compound & case & theory & remark & ΔBE(Zn 2p) relative to the Zn mean in the defect-free film [eV] \\
\hline
amorphous InGaZnO4 & Zn atom (neighbours O at 2.00, 2.01, 2.03, 2.03 and 2.17 Å; nearest metal In at 3.04 Å; 2.41 Å from the defect) at interstitial H (charge +1; as a hydroxyl; nearest metals Zn at 2.3 Å, Zn at 2.4 Å, Zn at 2.5 Å, In at 2.5 Å and In at 2.7 Å) & HSE06 ΔSCF on r2SCAN geometries & not checked against measurements; a learned potential made the glass; without the cell's charged background, about 0.2 eV higher per unit of positive charge & -0.20 \\